Computed values

1. C at the Σ13 (31-40)[0001] symmetric tilt grain boundary in hcp Ru, one solute atom per 0.83 nm²: GGA-PBEsol (remark: the same calculation in r2SCAN missed its lab check) solute trapping energy at the most stable trap site relative to an interstitial site in bulk Ru, negative if trapped -1.30 eV